Simulation summary

Sb4S3Te3 [Cm]
functional: rev-vdW-DF2
lattice constant a: 7.129 Å
lattice constant b: 4.112 Å
lattice constant c: 19.43 Å
density: 5.677 g/cm³
mean distance to the nearest neighbour: 2.855 Å
mean distance from S to its 3 nearest neighbours: 2.724 Å

Ba2AgB2O6 [C2/m, #12], Si at the B position (Si_B), site fraction 1/6
functional: r²SCAN
lattice constant a: 10.54 Å
lattice constant b: 5.277 Å
lattice constant c: 6.397 Å
mean distance from the doped site to its 3 nearest neighbours: 1.567 Å
change in volume per atom: 2.275 %

Mg-Ta-Pd compound MgTa2Pd9 [P4/mmm, #123]
functional: r²SCAN
lattice constant a: 3.929 Å
lattice constant c: 11.82 Å

chalcopyrite cadmium germanium phosphide, As at the Ge position (As_Ge), site fraction 1/8
functional: r²SCAN
lattice constant a: 5.776 Å
lattice constant c: 10.87 Å
mean distance from the doped site to its 4 nearest neighbours: 2.416 Å
change in volume per atom: 0.944 %

Pd-In compound Pd3In [Pm-3m, #221], Zn at the In position (Zn_In), site fraction 1/8
functional: r²SCAN
lattice constant a: 3.984 Å
mean distance from the doped site to its 12 nearest neighbours: 2.780 Å
change in volume per atom: -1.097 %

magnesium molybdenum nitride (MgMoN2) [P63/mmc, #194], Ge at the N position (Ge_N), site fraction 1/16
functional: r²SCAN
lattice constant a: 2.957 Å
lattice constant c: 10.76 Å
mean distance from the doped site to its 6 nearest neighbours: 2.342 Å
change in volume per atom: 5.548 %

BeAg2SiSe4 [I-4, #82], Mn at the Ag position (Mn_Ag) (site 1 of 2), x_Mn = 10%
functional: r²SCAN
lattice constant a: 5.876 Å
lattice constant c: 10.33 Å
mean distance from the doped site to its 4 nearest neighbours: 2.528 Å
change in volume per atom: -0.191 %

delafossite LaCuO2 [R-3m], Li substituting for Cu, 1 in 8
functional: HSE
lattice constant a: 3.824 Å
lattice constant c: 17.10 Å
mean distance from the doped site to its 2 nearest neighbours: 1.801 Å
change in volume per atom: -0.191 %

rubidium arsenide (Rb3As2) [C2/c, #15]
functional: r²SCAN
lattice constant a: 9.077 Å
lattice constant b: 9.283 Å
lattice constant c: 9.118 Å

Cs-Au-Bi compound Cs2AuBi [Cmcm, #63]
functional: GGA-PBEsol
lattice constant a: 11.74 Å
lattice constant b: 7.913 Å
lattice constant c: 7.285 Å

V-Co compound V3Co [Pm-3n, #223], W at the Co position (W_Co), site fraction 1/8
functional: r²SCAN
lattice constant a: 4.646 Å
mean distance from the doped site to its 12 nearest neighbours: 2.641 Å
change in volume per atom: 1.976 %

Sr-Ca compound Sr7Ca3 [P-1, #2]
functional: GGA-PBEsol
lattice constant a: 5.763 Å
lattice constant b: 8.178 Å
lattice constant c: 10.84 Å

Zn2PbSiAs4 [Fmm2, #42]
functional: r²SCAN
lattice constant a: 8.179 Å
lattice constant b: 8.187 Å
lattice constant c: 11.40 Å
density: 5.791 g/cm³
mean distance to the nearest neighbour: 2.436 Å
mean distance from Pb to its 4 nearest neighbours: 2.733 Å

rhombohedral Bi₂Se₃, Ir atom occupying a Bi lattice site, 1 in 14
functional: r2SCAN+rVV10
lattice constant a: 4.112 Å
lattice constant c: 29.15 Å
mean distance from the doped site to its 6 nearest neighbours: 2.545 Å
change in volume per atom: -1.989 %

Ge5Si [P-6m2], Ga substituting for Si, 1 in 8
functional: r²SCAN
lattice constant a: 3.968 Å
lattice constant c: 19.66 Å
mean distance from the doped site to its 4 nearest neighbours: 2.427 Å
change in volume per atom: 0.254 %

Au4Ag3Sn2 [C2/m]
functional: r²SCAN
lattice constant a: 8.960 Å
lattice constant b: 4.357 Å
lattice constant c: 8.861 Å
density: 13.22 g/cm³
mean distance to the nearest neighbour: 2.891 Å
β of the conventional cell: 101.5 °

tin silicide (SnSi7) [P21/m, #11]
functional: r²SCAN
lattice constant a: 6.857 Å
lattice constant b: 3.902 Å
lattice constant c: 13.15 Å

Tl2HgSnSe4 [I-42m], Te substituting for Se, 6.25% Te
functional: HSE
remark: doubtful: the cells may differ in a second way, such as a distortion that only some of them made, so their differences needn't come from the stated change
lattice constant a: 8.337 Å
lattice constant c: 6.988 Å
mean distance from the doped site to its 2 nearest neighbours: 2.766 Å
change in volume per atom: 3.404 %

rhombohedral potassium niobate [R3m, #160], Sn at the Nb position (Sn_Nb), site fraction 1/7
functional: r²SCAN
lattice constant a: 5.681 Å
lattice constant c: 6.963 Å
mean distance from the doped site to its 6 nearest neighbours: 2.061 Å
change in volume per atom: -0.287 %

inverse spinel cobalt orthotitanate [Imma, #74], Ta at the Ti position (Ta_Ti), site fraction 1/4
functional: r²SCAN
remark: not the ground state
lattice constant a: 5.926 Å
lattice constant b: 5.984 Å
lattice constant c: 8.541 Å
mean distance from the doped site to its 6 nearest neighbours: 2.001 Å
change in volume per atom: 1.639 %

Yb-Zn-Pb compound YbZnPb, thin (10-10)-oriented layer, ~8 Å thick
functional: GGA-PBEsol
lattice constant a: 4.692 Å
lattice constant b: 7.334 Å
mean distance to the nearest neighbour: 2.909 Å
height between the outermost atoms: 7.183 Å

molybdenum ruthenium nitride (Mo3RuN4) [P-6m2, #187], Mn at the Mo position (Mn_Mo) (site 4 of 4), x_Mn = 5.56%
functional: GGA-PBEsol
lattice constant a: 2.833 Å
lattice constant c: 22.36 Å
mean distance from the doped site to its 6 nearest neighbours: 2.140 Å
change in volume per atom: -0.536 %

Ta-Ir-Rh-Zn compound TaIrRhZn [I-4m2, #119], Ga at the Zn position (Ga_Zn), x_Ga = 12.5%
functional: r²SCAN
lattice constant a: 4.085 Å
lattice constant c: 7.040 Å
mean distance from the doped site to its 12 nearest neighbours: 2.764 Å
change in volume per atom: 0.110 %

magnesium gallium nitride (Mg6Ga5N) [R-3c, #167], Al at the Ga position (Al_Ga) (10-fold site), site fraction 1/10
functional: r²SCAN
lattice constant a: 6.584 Å
lattice constant c: 34.74 Å
mean distance from the doped site to its 10 nearest neighbours: 2.823 Å
change in volume per atom: 0.674 %